Computed values

## tetragonal niobium rhodium thallium antimonide Nb2Rh2TlSb [I-42d, #122]
LDA results
remark: doubtful: it includes the strain energy of another functional's geometry
formation energy: -0.32 eV/atom